Computed values

We ran PW91 on LaGdO₂S in P3m1 and found that its net spin moment is 1.40 μB per atom.

When W3NbS4Te4 in Pm is calculated with vdW-DF-C09 (remark: doubtful: it includes the strain energy of another functional's geometry), the formation energy is -0.54 eV per atom.